ωB97M-V//ωB97X-D3(BJ) gives the gas-phase dissociation RhMeF2⁻ → RhF2 + CH3⁻ (remark: not checked against measurements) a reaction energy for dissociation at 0 K of 4.45 eV.